When a single interstitial Ru atom in a-As₂Se₃ (charge state q = -1, electron chemical potential at midgap, average over the cells' most stable sites) is calculated with HSE06 on r²SCAN geometries (remark: not checked against measurements; a learned potential made the glass; the guest binds to a flaw of the glass in some cells), the solution energy referenced to the isolated Ru atom is -5.75 eV.
We ran r²SCAN+rVV10 on ClF₃ on chlorinated monoclinic HfO₂(1̄11) with 2.3 terminal and 6.9 bridging Cl per nm² (adsorbed without dissociation, 0.76/nm²) (remark: partly dissociated, with a bond stretched by over 18%; at best metastable, as a reacted form is lower in r2SCAN+rVV10) and found that its net atoms-in-molecules (Bader) charge on the adsorbate is -0.27 e and its adsorption-induced change in vacuum level, ΔE_vac is -0.17 eV.
We ran DD-r²SCAN on the C–H complex (C_N–Hᵢ) in β-silicon nitride (N site with 3 Si ligands, mean bond length 1.73 Å, net spin moment 0 μB when the charge is +2 and 1 μB when it is +1, metastable geometry at charge +1) (remark: a lower electronic state was found; one charge is never the lowest (negative U); the pair isn't bound at some charges; such values missed their lab check) and found that its vertical emission energy for radiative capture of an electron by the defect in charge state +2 is 2.70 eV and its vertical optical ionization energy, hole to the valence band, initial charge state +2 is 4.25 eV.
When Ca on C's site in 4H-SiC (P63mc) (4H polytype, hexagonal (h) C site, charge +2, Ca relaxed off the site, no free-carrier scattering, 1e20 defects/cm³) is calculated with HSE06 (partly with r²SCAN force constants) + T-matrix and Boltzmann transport (remark: the same calculation in r2SCAN missed its lab check on dopants that give free carriers; rough, as its electronic state depends on the k-points), the mean phonon-defect scattering rate τ⁻¹ at 2 THz from the mass perturbation V_M alone is 0.075 ns⁻¹, the mean phonon-defect scattering rate τ⁻¹ at 3 THz from the mass perturbation V_M alone is 0.42 ns⁻¹, the mean phonon-defect scattering rate τ⁻¹ at 4 THz from the mass perturbation V_M alone is 1.5 ns⁻¹, the mean phonon-defect scattering rate τ⁻¹ at 6 THz from the mass perturbation V_M alone is 13 ns⁻¹, the mean phonon-defect scattering rate τ⁻¹ at 8 THz from the mass perturbation V_M alone is 70 ns⁻¹ and the mean phonon-defect scattering rate τ⁻¹ at 12 THz from the mass perturbation V_M alone is 29 ns⁻¹.
When the recoil ejection of Al from the surface of unpassivated a-Al₂O₃ (single trajectory, Al bonded to 4 O atoms of the slab and 1.23 Å lower than the highest atom, given 19.55 eV of kinetic energy along the outward normal, 1.11 nm² supercell, T = 0 K) is calculated with r²SCAN molecular dynamics (remark: a learned potential made the glass), the normal translational energy E_n of Al at time 41.75 fs is 5.17 eV, the normal translational energy E_n of Al at time 49.37 fs is 4.38 eV, the normal translational energy E_n of Al at time 59.38 fs is 3.63 eV, the normal translational energy E_n of Al at time 70.33 fs is 3.07 eV and the normal translational energy E_n of Al at time 80.11 fs is 2.75 eV.
When a Ga atom (neighbours O at 1.83, 1.93, 1.95, 1.95 and 2.12 Å; nearest metal Zn at 3.12 Å) in amorphous Ga-Zn oxide (Ga:Zn = 1:1) (defect-free, quenched sample 3) is calculated with LAK ΔSCF on r²SCAN geometries (remark: not checked against measurements; a learned potential made the glass), the Ga 2p XPS binding energy shift vs. the mean over Ga atoms in the defect-free film is -0.14 eV.
When an ordered alloy with Mo on 1 of 16 Ru sites in Ru (P63/mmc) (neutral Ru15Mo cell of symmetry P-6m2) is calculated with DFT (r2SCAN), the average lattice parameter a referred to the host unit cell is 2.710 angstrom and the average lattice parameter c referred to the host unit cell is 4.278 angstrom.
We ran DFT-PBEsol on a single B adatom on the W(110) surface (remark: not checked against measurements) and found that its adsorption energy relative to the free atom (negative = bound) is -6.846 eV.
We ran BEEF-vdW on rev-vdW-DF2 geometries on an ordered monolayer of the thiol C12H23F3S (R-SH → RS* + ½ H2, R = 12,12,12-trifluorododecyl) on bare Ag(111) (3.97 molecules per nm², 2 per cell) (remark: not checked against measurements) and found that its φ (uncoated substrate) is 4.67 eV.
When a vacancy on an O site with F incorporated, near the interface of SiO₂ on 4H-SiC(112̄0) (d_int = 0.6 Å (in a-SiO₂, from interface #1)) is calculated with HISS (remark: one site in one model; shallow levels aren't counted), the favoured charge state with the Fermi energy at the 4H-SiC VBM is 1 e and the equilibrium charge state at E_F = E_C in 4H-SiC is -1 e.
We ran LAK on yttrium platinum germanide (YPtGe₂) (Immm) (r2SCAN-relaxed structure, a < b < c) and found that its Sharvin conductance per unit area through the (001) plane is 0.249 ×10¹⁵ S/m², its Sharvin conductance per unit area through the (100) plane is 0.332 ×10¹⁵ S/m², its Sharvin conductance per unit area through the (010) plane is 0.188 ×10¹⁵ S/m², its Sharvin conductance per unit area through the (110) plane is 0.314 ×10¹⁵ S/m², its Sharvin conductance per unit area through the (101) plane is 0.333 ×10¹⁵ S/m² and its Sharvin conductance per unit area through the (011) plane is 0.219 ×10¹⁵ S/m².
We ran HSE06 ΔSCF on r²SCAN geometries on the C–Sr complex (CO–SrZr) in monoclinic zirconium dioxide (charge 0, on the O site with 3 Zr at 2.05 to 2.16 Å, atom: Sr with 6 O at 2.29 to 2.56 Å and 1 C at 2.76 Å, part of the defect) (remark: such values missed their lab check, which had only other elements) and found that its Sr 3d core-level binding energy shift relative to substitutional Sr on the Zr site in charge state -2 is 1.12 eV.
We ran DFT (r2SCAN) on a Ga atom (bonded to 4 O; 3.52 Å from the defect) at an O vacancy with two H 3.9 and 4.1 Å away (charge 0; as two H on metals; the missing O was bonded to 3 Ga; the metals nearest to the vacant site are Ga at 2.1 Å, Ga at 2.1 Å, Ga at 2.8 Å, Ga at 2.9 Å and Ga at 2.9 Å) in amorphous indium-gallium oxide (1:5 In:Ga) (remark: not checked against measurements; a learned potential made the glass; includes a lasting rearrangement of the glass; with the core hole its sign may differ) and found that its initial-state gallium 1s core-electron binding energy minus its mean value in the film without defects is 0.22 eV and its initial-state Ga 1s core-level shift (CLS) from the same atom's binding energy in the pristine structure is 0.34 eV.
When an N dangling bond (back-bonded to two Si) near the nitrided SiO₂/Si(110) interface (0.3 Å into the amorphous SiO2 from interface 2, total charge 0, reaction: N-H + H′2 → N-H′ + HH′) is calculated with RPBE (remark: one path at one site in one model; the same calculation in HSE06 missed its lab check), the E_a (forward) is 3.21 eV, the energy of the transition state relative to the final state is 3.21 eV and the energy change of the reaction (products minus reactants) is 0.00 eV.
We ran r²SCAN+rVV10//rev-vdW-DF2 on the reaction Mo(C₆H₆)₂* → Mo(cyclo[CCHCHCHCHCH])(C₆H₆)* + H* on Mo(110) precovered with 9.1 CO per nm² (lateral cell area: 1.75 nm²) (remark: the same calculation in rev-vdW-DF2 missed its lab check on clean surfaces' barriers; the barrier may be too low, as DFT didn't follow the whole path; any barrier to entering the layer is left out; DFT didn't follow the whole path) and found that its E_a,app (from the gas-phase reactant) is -1.67 eV.
We ran r²SCAN + Landauer transport on ruthenium at the Σ3 (111) coherent twin boundary with a [11̄0] tilt axis in fcc rhodium (occupying Rh lattice sites, 5.33 solutes per nm²) (remark: this method missed its lab check on pure metals' clean boundaries; the solute hardly binds there; the solute's site lies off the boundary plane; may not be converged) and found that its ΔRA relative to the clean boundary is 0.0541 fΩ m², its Sharvin-corrected specific resistance is 0.128 fΩ m², its average reflection probability R is 22.1 % and its specific Landauer conductance (per unit area) is 1.727 ×10¹⁵ S/m².
We ran HSE06 ΔSCF on r²SCAN+rVV10 geometries on an N atom (bonded to H, C and Si) of intact adsorbed SiH2(NHtBu)2 on clean (100) surface of silicon with p(2×2) ordering of buckled dimers (coverage = 0.42/nm2) (remark: its lab check passed, but had no case like this; at best metastable, as a reacted form is lower) and found that its E_B(N 1s) (adsorbate-free surface E_vac = 0, calibrated to one experimental line) is 403.41 eV.
When substitutional Ce on the Mo site (CeMo) in 2H-molybdenum diselenide (each chemical potential set to the energy per atom of the pure element) is calculated with rev-vdW-DF2 with HSE06 band edges (remark: not checked against measurements), the defect formation enthalpy with the Fermi energy at midgap is 0.01 eV and the q minimizing the formation energy E_f(q) at E_F = E_g/2 above the VBM is -2 e.
We ran rev-vdW-DF2//r²SCAN+rVV10 on the reaction Ge2H6(g) + Cl* → GeH3* + GeH3Cl(g) (exchange with a surface group; the two bonds swap partners) at a surface Sn atom next to Ge on Ge(001)-(2×1)-Cl surface (lateral cell area of 2.56 nm²) (remark: not checked against measurements; other bonds change too) and found that its transition-state energy relative to the adsorbed state is 1.47 eV, its saddle-point energy relative to the separated reactants is 1.21 eV, its reverse barrier height with respect to the products in their adsorbed state is 1.61 eV and its energetic span δE, max(E_j − E_i) with state j after state i, desorption included is 1.47 eV.
We ran PBE0-D3(BJ)//ωB97X-D3(BJ) on the gas-phase protolysis InCp + CH3C(O)OH → In(CH3C(O)O) + CpH (remark: the same calculation in ωB97M-V missed its lab check on activation energies) and found that its activation enthalpy at 298 K relative to the separated reactants on the singlet surface is 39.3 kJ/mol.
When O3 adsorbed on bare RuO2(110) (coverage 0.85 per nm², intact) is calculated with r²SCAN+rVV10 (remark: the slab's magnetism is unchecked; the slab's magnetism is probably much exaggerated; at best metastable, as a reacted form is lower in r2SCAN+rVV10), the net atoms-in-molecules (Bader) charge on the adsorbate is -0.69 e, the change in surface work function due to the adsorbate is 0.51 eV and the size of the Hirshfeld-partitioned spin moment on the adsorbed species is 0.24 μ_B.
When the 12 O atoms (those within 4 Å of the defect) at an O vacancy (charge 0; the missing O was bonded to 4 Zn; nearest metals Zn at 1.7 Å, Zn at 1.7 Å, Zn at 1.8 Å, Zn at 2.4 Å and Zn at 3.2 Å) in amorphous In-Zn oxide (In:Zn = 1:5) is calculated with DFT (r2SCAN) (remark: not checked against measurements; a learned potential made the glass), the mean O 1s ΔBE (initial state, same atoms, defective minus defect-free) is 0.02 eV.
When the band of the antisymmetric C-H stretch of CH3 bonded to Al (4 modes per cell) at the reacting site after the step O-H* + AlMe3 → O-AlMe2* + CH4 on a-InGaZnO₄ (6.9 OH/nm²) (A_cell = 1.2 nm²) is calculated with DFT-PBEsol (remark: not checked against measurements; one small patch, and a learned potential made the glass; the product may have lower forms), the infrared intensity I_⊥ (per cell, field perpendicular to the surface plane) is 12 km/mol.
When Rh diffusing by the vacancy mechanism in Ta₂N (ditantalum nitride) (P3̄1m) (substituting for Ta, as a complex with a vacant Ta site) is calculated with RPBE on r²SCAN geometries (remark: not checked against measurements), the E_b(solute–vacancy), with E_b > 0 for attraction is 0.37 eV.
We ran r²SCAN+rVV10 on the etch step (*Ge)2(*GeH)Ge(OH) + H2O(g) → (*Ge)2Ge(OH)2 + *GeH2 (H2O breaking the Ge-Ge dimer bond) on H/Ge(100)-(2×1) with H-Ge-Ge-H dimers (1.28 nm² slab model) and found that its change in outward dipole moment per cell from the initial surface to the transition state is 0.31 e Å, its net charge on the reacting O atom at the transition state from Hirshfeld population analysis is -0.18 e, its net charge on the reacting H atom at the transition state from Hirshfeld population analysis is 0.13 e and its change Δp in the outward component of the cell's electric dipole moment from the starting surface to the final state with products adsorbed is 0.08 e Å.
We ran DD-r²SCAN on substitutional Ge on the Y site (GeY) in cubic yttria (Y site with 6 O ligands, mean bond length 2.28 Å, net spin moment 0 μB when the charge is -1 and 1 μB when it is -2, metastable geometry at charge -1) and found that its trap level E_t − E_v (−/2−) is 5.54 eV and its trap depth E_c − E_t (−/2−) is 1.28 eV.
We ran optB88-vdW//rev-vdW-DF2 on the reaction CoH(PF3)3* → CoH(PF3)2* + PF3* on Co(0001) (remark: the same calculation in rev-vdW-DF2 missed its lab check) and found that its E_TS − E_IS, with the adsorbed reactant as initial state is 0.48 eV.
We ran DD-r²SCAN on a P-on-Ga antisite defect (PGa) in zinc-blende gallium phosphide (spin magnetic moments of 0 and 1 μB in charge states 0 and -1, respectively) (remark: such values missed their lab check) and found that its vertical emission energy for radiative capture of an electron by the defect in charge state 0 is 0.13 eV, its vertical electron photoionization energy of the defect in charge state -1 is 0.73 eV, its vertical emission energy for radiative capture of a hole by the defect in charge state -1 is 1.62 eV and its vertical optical ionization energy, hole to the valence band, initial charge state 0 is 2.22 eV.
We ran rev-vdW-DF2 on gaseous Al2(C4H11OSi)2(CH2SiMe3)4 (C4H11OSi has SMILES C[Si](C)(C)C[O-], CH2SiMe3 has SMILES C[Si](C)(C)[CH2-]) (from the crystal with space group P-1, 2 formula units per primitive cell, hypothetical packing copied from the Ga analogue) and found that its dipole moment μ is 0.00 D, its lowest vibrational frequency in the harmonic approximation is 12 cm⁻¹, its mean Al–O bond distance is 1.872 angstrom and its mean Al–C bond distance is 1.971 angstrom.
When the gas-phase reaction of the iridium amidinate complex Ir(Me-amd)(CO)₂ with NH₂ to form Ir(CH₃NC(CH₂)NCH₃)(CO)₂ and NH₃ (Me-amd: N,N'-dimethylacetamidinate) is calculated with transition-state theory with Eckart tunneling on PW6B95-D3(BJ)//ωB97X-D3(BJ) (remark: not checked against measurements), the log₁₀ of the second-order rate constant (cm³ molecule⁻¹ s⁻¹) in the infinite-pressure limit at 100 °C is -15.8, the log₁₀ of the second-order rate constant (cm³ molecule⁻¹ s⁻¹) in the infinite-pressure limit at 200 °C is -15.4, the log₁₀ of the second-order rate constant (cm³ molecule⁻¹ s⁻¹) in the infinite-pressure limit at 300 °C is -15.0 and the log₁₀ of the second-order rate constant (cm³ molecule⁻¹ s⁻¹) in the infinite-pressure limit at 400 °C is -14.7.
When bromine transfer from SiBr₃Cl* to the Sc/Si-terminated ScSi(010) surface (c < a < b axis convention) to give SiBr₂Cl* and Br* is calculated with RPBE//rev-vdW-DF2 (remark: it probably has a faster way to split; the saddle is mainly another motion than the bond's breaking; the top lies below the separated reactants or products), the E_TS − E_IS, with the adsorbed reactant as initial state is -0.01 eV and the E_a,app (from the gas-phase reactant) is -2.01 eV.
We ran LAK with a full core hole on r²SCAN geometries on an O atom (neighbours Ga at 1.80 Å (which has 4 O), Ga at 1.88 Å (4 O), In at 2.13 Å (5 O); 1.42 Å from the defect) at an O vacancy (charge +2; the missing O was bonded to 1 In and 2 Ga; nearest metals Ga at 1.7 Å, Ga at 1.9 Å, In at 2.2 Å, In at 3.2 Å and Ga at 3.5 Å) in amorphous indium-gallium oxide (1:2 In:Ga) (remark: such values missed their lab check; a learned potential made the glass) and found that its chemical shift of the O K absorption edge onset vs. the same atom with the defect absent is 0.35 eV and its change in oxygen K-edge X-ray absorption centroid energy from that of the same atom without the defect is -0.24 eV.